DFT results

tungsten molybdenum selenide (WMo2Se6), neutral Mo-on-Se antisite (next to 2 Mo and 1 W) in a sheet, supercell of 27 atoms
functional: DFT (PBEsol)
remark: doubtful
electron affinity χ: 4.0 eV

Ba4PBiO (I4mm), (100) surface, 5.1 Å film
functional: DFT (PBEsol)
electron affinity χ: 1.4 eV

Sn2Ge3Se4Te (Cm), (010) surface, 4.1 Å film
functional: DFT (PBEsol)
electron affinity χ: 3.9 eV

ordered SnSe1.5Te0.5 (Pm, no. 6), free-standing 2D crystal, 2 layers thick
functional: HSE06+D3
remark: doubtful
electron affinity χ: 5.6 eV

VNICl3, free-standing 2D crystal
functional: DFT (PBEsol)
electron affinity χ: 5.4 eV

2H-YCuO2 (P63/mmc), (11-20) surface, 7.0 Å film
functional: DFT-LDA
electron affinity χ: 2.4 eV

HfPt2S6 (R-3), sheet, 1 layer
functional: r2SCAN+D3(BJ)-ATM
electron affinity χ: 4.7 eV

thiodithiazyl dichloride, Br-on-S substitution (site 3 of 3) in a sheet, 1-in-15 replacement
functional: r2SCAN meta-GGA
remark: doubtful
electron affinity χ: 5.1 eV

silver indium diselenide (Pna2_1, no. 33), (100) slab, 3.7 Å thick layer
functional: optB88-vdW
electron affinity χ: 3.9 eV

indium tantalate (C2/m, no. 12), (001) slab, 19.9 Å thick layer
functional: r2SCAN meta-GGA
electron affinity χ: 5.5 eV

ordered HgSe0.5Te0.5 (Pmn2_1, no. 31), (110) slab, 8.0 Å thick layer
functional: HSE06 hybrid DFT
electron affinity χ: 4.1 eV

Te2Se (P6_3mc, no. 186), free-standing 2D crystal, layer number N = 1
functional: TASK
remark: doubtful
electron affinity χ: 4.6 eV

mercury phosphide (HgP2) (Pna2_1, no. 33), (100) slab, 4.9 Å thick layer
functional: GAM
electron affinity χ: 3.4 eV

ZrTeS4 (P2/m, no. 10), free-standing 2D crystal, 4 layers thick
functional: r2SCAN+D3(BJ)
electron affinity χ: 4.9 eV

Hf3S3Se2Te (R3), sheet, 2 layers
functional: r2SCAN+rVV10
electron affinity χ: 4.9 eV

scandium indium aluminum nitride (ScIn3AlN5) (Imm2, no. 44), (100) slab, 3.4 Å thick layer
functional: r2SCAN meta-GGA
electron affinity χ: 3.4 eV

beryllium zinc telluride (BeZnTe2) (Pna2_1, no. 33), (010) slab, 8.2 Å thick layer
functional: rSCAN
electron affinity χ: 3.1 eV

InAl3P3As (Cm, no. 8), (010) slab, 4.0 Å thick layer
functional: DFT-LDA
electron affinity χ: 3.9 eV

indium selenide (InSe2) (C2/m, no. 12), free-standing 2D crystal, layer number N = 1
functional: r2SCAN+D3(BJ)
electron affinity χ: 5.0 eV

lithium rhenium bromide (Li2ReBr6) (P-31m, no. 162), free-standing 2D crystal, 2 layers thick
functional: vdW-DF2
remark: not the ground state
electron affinity χ: 5.8 eV

thallium copper hafnium selenide (Tl2Cu2HfSe4) (C2/m, no. 12), (010) slab, 3.8 Å thick layer
functional: HSE06 hybrid DFT
electron affinity χ: 3.8 eV

ordered PbS0.5Se0.5, free-standing 2D crystal
functional: HSE06@PBE
remark: doubtful
electron affinity χ: 2.7 eV

HgTeSe2 (C2/m), sheet, 1 layer
functional: HSEsol
electron affinity χ: 3.7 eV

hafnium tin selenide (Hf2SnSe6), free-standing 2D crystal
functional: sX-LDA
electron affinity χ: 5.9 eV